DFT results

[TASK] an O vacancy with 2 N in place of 2 O beside it near the interface of SiO2 on the polar faces of GaN, 0.7 Å into the amorphous SiO2 from interface 1, the Ga face, (0001), of GaN against SiO2 (remark: one site in one model; involves a charge at which two N have bonded as N2 or its anion; the defect moves or rebonds away from this site; includes a wider rearrangement of the stack; its depth differs with its charge; the same calculation in HSE06 missed its lab check): transition level above valence band of GaN (+3/+1) = 0.47 eV
[r2SCAN] dangling bond of N3≡Ga• type near the GaN(1-100)/Si3N4 interface, 0.6 Å into the GaN from interface 1 (remark: one site in one model; one charge is only metastable; the same calculation in HSE06 failed its lab check on Si and SiC): transition level above valence band of GaN (+1/0) = 2.44 eV, transition level above valence band of GaN (0/-1) = 3.01 eV
[r2SCAN] gallium vacancy near the interface of Al2O3 with the (0001) surface of GaN, 0.8 Å into the GaN from interface 1, the Ga face, (0001), of GaN against Al2O3 (remark: one site in one model; a metastable level in HSE06; the defect moves or rebonds away from this site; includes a wider rearrangement of the stack; the same calculation in HSE06 missed its lab check): transition level above valence band of GaN (+2/+1) = 1.44 eV
[HISS] O interstitial near where Al2SiO5 meets the (0001) face of GaN, 1.3 Å into the amorphous Al2SiO5 from interface 2, the N face, (000-1), of GaN against Al2SiO5, bonded to 2 Al + 1 Si at charge +2, bonded to 3 Al at charge -2 (remark: one site in one model; the defect moves or rebonds away from this site; the same calculation in HSE06 missed its lab check): transition level above valence band of GaN (+1/0) = 0.36 eV